Al0.0625Ga0.9375As0.5625Sb0.4375/In0.4375Al0.1875Ga0.375As0.75Sb0.25 on InP(001); HSE06+SOC; ΔEc (second layer relative to the first layer): -0.226 eV; ΔEv (first layer relative to the second layer): 0.124 eV; theoretical energy gap of the first layer: 0.764 eV; theoretical energy gap of the second layer: 0.663 eV